Computed values

| compound | space group | case | theory | remark | result |
|---|---|---|---|---|---|
| amorphous SiO2 with a surface OH density of 4.1 nm⁻² | - | band of the bend of OH bonded to Si (mixed with the Si-O stretch of OH bonded to Si; the 2nd highest in wavenumber of 3 such; one mode per cell) at the reacting site after the step O-H* + SiMe2(NMe2)2 → O-SiMe(NMe2)2* + CH4, 1.5 nm² cell | r2SCAN+rVV10 | such values missed their lab check in r2SCAN+rVV10; one small patch, and a learned potential made the glass; the product may have lower forms | harmonic vibrational wavenumber ν̃ 1071 cm^-1; ν̃_harm with H replaced by ²H 797 cm^-1 |
| amorphous InGaZnO4 with 6.9 OH per nm² | - | band of the O-H stretch of OH bonded to Ga (one mode per cell) at the reacting site before the step O-SnMe3* + H2O → O-SnMe2(OH)* + CH4 (earlier: SnMe4 binds at O-H and loses Me as CH4), 1.2 nm² cell | r2SCAN+rVV10 | not checked against measurements; one small patch, and a learned potential made the glass | IR intensity per cell with the field normal to the surface 5.6 km/mol |
| Al2O3/cation-terminated In0.5Ga0.5As(001) | - | O atom (bonded to 1 Al at 1.80 Å, 1 Ga at 2.00 Å and 1 In at 2.14 Å; 5.0 Å from the defect's centre; 0.1 Å into the amorphous Al2O3 from the interface) at an O vacancy (charge 0; at the interface) in a stack | r2SCAN ΔSCF on HSE06 geometries | atoms' shifts narrowly missed their lab check; one small model of the interface; the alloy is an ordered stand-in; includes a wider rearrangement of the stack; its carriers may lie in a trap of the stack's own; atoms move off their sites | O 1s XPS peak shift toward higher binding energy from the average position inside the amorphous Al2O3 before the defect is introduced -0.77 eV |
| HF2⁻ attack on a GaCl2(H2O)-OGa(OH)2(H2O) cluster representing Ga2O3 with Ga–O bond rupture in aqueous medium | - | 3 further explicit waters, etchant at 1 mol/L, a path on which the metal first binds the new group | LC-ωPBE-D3(BJ)/SMD//B3LYP-D4 | this method missed its lab check; includes the metal's uptake of water; the metal may hold too few waters; forms with a further bridge, which can be much lower, were left out | ΔG(separated reactants → product complex) at 25 °C -7.6 kJ/mol |
| bare Ta(110) slab | - | Ga atom (in C2H6Ga; bonded to 2 C, and to 4 Ta of the surface) of the adsorbed product of the step GaMe3 → GaMe2* + Me*, coverage 0.81 per nm² | r2SCAN+rVV10 | the product may have lower forms | minimum Ga–C bond length 1.96 Å; Ga-C bond length (max) 2.11 Å; closest Ga–Ta contact distance to the surface 2.65 Å; length of the longest bond from gallium to surface tantalum 3.25 Å; height above the topmost non-hydrogen atom of the adsorbate-free surface 2.2 Å |
| Ti2CN | I41/amd | point defect Pd_C, an ordered alloy | optB86b-vdW on r2SCAN geometries | not checked against measurements | dissolution energy of Pd with bulk Pd and diamond as reference states 4.62 eV |
| Pca2_1 Hf0.5Zr0.5O2 (111) slab in vacuum (5 cation layers) | - | polar axis c, Hf and Zr in alternate planes, with 4 HF taken up on each face per 45 Å² cell | r2SCAN+rVV10 | not checked against measurements | average cation–OH bond length for 2-fold coordinated OH on the positive polar surface 2.18 Å; ⟨q_Bader⟩ for OH coordinated by 2 cations on the positive polar face -0.67 e; average cation–OH bond length for 3-fold coordinated OH on the positive polar surface 2.28 Å; ⟨q_Bader⟩ for OH coordinated by 3 cations on the positive polar face -0.67 e |
| amorphous In-Zn oxide (In:Zn = 5:1) | - | O atom (bonded to 3 In; 3.96 Å from the defect) at interstitial H (charge +1; as a hydroxyl; nearest metals In at 2.6 Å, In at 2.6 Å, In at 2.6 Å, In at 2.8 Å and In at 3.4 Å) | LAK on r2SCAN geometries | such values missed their lab check; a learned potential made the glass | C_Q(¹⁷O) 4.99 MHz |
| ZrB2 | P6/mmm | Fe diffusing by the vacancy mechanism, on Zr's site, paired with a vacancy of Zr | RPBE on r2SCAN geometries | not checked against measurements; may not be converged with the cell's size | solute–vacancy binding energy (positive = attractive) 0.03 eV |
| 2H-WSe2 | - | Nb_W-N_Se associate, 2H polytype, at the measured lattice, charge -1, Cs symmetry, local vibrational mode: the highest of 3 | r2SCAN | - | ω_harm 596 cm^-1; localised-mode wavenumber in the harmonic approximation for ¹⁵N rather than ¹⁴N on the defect's N site 577 cm^-1 |
| baddeleyite (ZrO2) | - | Ta_Zr-N_O associate, charge 0, on the O site with 4 Zr at 2.15 to 2.27 Å, atom: N with 1 Ta at 1.98 Å, 3 Zr at 2.18 to 2.29 Å and 1 O at 2.57 Å, part of the defect | PBEsol ΔSCF on r2SCAN geometries | such values missed their lab check | N 1s BE shift referenced to the nitrogen-on-oxygen defect with charge -1 0.50 eV |
| 4H-SiC | - | Sc_Si-Sc_Si associate, on the quasi-cubic site of Si and the quasi-cubic site of Si, net spin 1 μB at charge -1 and 0 μB at charge -2 | r2SCAN | the pair isn't bound at some charges; this method missed its lab check | (-2/-1) defect level above the top of the valence band 0.64 eV; (-2/-1) defect level below the bottom of the conduction band 1.97 eV |